rev-vdW-DF2 on r2SCAN+rVV10 geometries gives one Kr atom in HfAl2O5 glass (at one cell's bottleneck, in a ring of 1 Al, 4 Hf and 5 O atoms, centred 1.61 Å from the nearest atom of the undisturbed glass, closest contact Kr to Al 2.43 Å) (remark: not checked against measurements; a learned potential made the glass; bonds of the glass change; a lower path may be missing) an activation energy for permeation, from the gas phase to the top of the easiest path through the glass of 7.36 eV and an E_a for diffusion (highest transition state on the easiest route through the glass vs. the most stable site) of 5.42 eV.
r2SCAN on r2SCAN+rVV10 geometries predicts that one NO molecule in bond-switch-generated a-SiO2 of normal density (bottleneck geometry for a single cell: centre to nearest atom of the empty glass 2.48 Å, shortest guest–glass separation O···O 2.63 Å) (remark: not checked against measurements; the glass is a bond-switching model; the search can miss sites where the gas takes an electron or reacts) has an activation energy for permeation, from the gas phase to the top of the easiest path through the glass of 0.26 eV and an E_a for diffusion (highest transition state on the easiest route through the glass vs. the most stable site) of 0.40 eV.
PBE0-D3(BJ) on r2SCAN+rVV10 geometries predicts that one Xe atom in hydrogenated amorphous silicon, with 10% H (modelled as H12Si108) (at one cell's bottleneck, in a ring of 15 Si atoms, centred 1.26 Å from the nearest atom of the undisturbed glass, closest contact Xe to H 2.64 Å) (remark: not checked against measurements; a learned potential made the glass) has an activation energy for permeation, from the gas phase to the top of the easiest path through the glass of 4.20 eV and an E_a for diffusion (highest transition state on the easiest route through the glass vs. the most stable site) of 3.19 eV.
PBE0-D3(BJ) on r2SCAN+rVV10 geometries predicts that one H2 molecule in amorphous Zr2Al2O7 (at one cell's bottleneck, centred 1.78 Å from the nearest atom of the undisturbed glass, closest contact H to O 1.82 Å) (remark: not checked against measurements; a learned potential made the glass; for the intact gas, which may also react with the glass; the gas only turns or shifts at the saddle) has an activation energy for permeation, from the gas phase to the top of the easiest path through the glass of 2.14 eV and an E_a for diffusion (highest transition state on the easiest route through the glass vs. the most stable site) of 2.18 eV.
rev-vdW-DF2 on r2SCAN+rVV10 geometries predicts that one He atom in CaMgSi2O6 glass (at one cell's bottleneck, in a ring of 2 Mg, 3 Si and 5 O atoms, centred 1.86 Å from the nearest atom of the undisturbed glass, closest contact He to O 2.12 Å) (remark: not checked against measurements; a learned potential made the glass) has an activation energy for permeation, from the gas phase to the top of the easiest path through the glass of 1.09 eV and an E_a for diffusion (highest transition state on the easiest route through the glass vs. the most stable site) of 0.95 eV.
r2SCAN on r2SCAN+rVV10 geometries predicts that one Ne atom in GeS2 glass (remark: not checked against measurements; a learned potential made the glass; in some cells the top is approximate, as no saddle converged, or the barrier is only a lower bound for its path) has a median percolation barrier for permeation through 5 glass cells, each measured from the free gas of 0.29 eV.
r2SCAN+rVV10 gives one N2 molecule in GeSe glass (at one cell's bottleneck, in a ring of 9 Ge and 6 Se atoms, centred 2.09 Å from the nearest atom of the undisturbed glass, closest contact N to Ge 2.50 Å) (remark: not checked against measurements; a learned potential made the glass; a lower path may be missing; the top is approximate, as no saddle converged) an activation energy for permeation, from the gas phase to the top of the easiest path through the glass of 1.79 eV, an E_a for diffusion (highest transition state on the easiest route through the glass vs. the most stable site) of 1.50 eV and a zero-point energy correction to the permeation barrier of 0.04 eV.
PBE0-D3(BJ) on r2SCAN+rVV10 geometries predicts that one He atom in SiOₓ (amorphous, x = 1.5, cell formula Si44O66) (at one cell's bottleneck, in a ring of 10 Si and 9 O atoms, centred 2.55 Å from the nearest atom of the undisturbed glass, closest contact He to O 2.58 Å) (remark: not checked against measurements; the glass is a bond-switching model) has an activation energy for permeation, from the gas phase to the top of the easiest path through the glass of 0.02 eV and an E_a for diffusion (highest transition state on the easiest route through the glass vs. the most stable site) of 0.06 eV.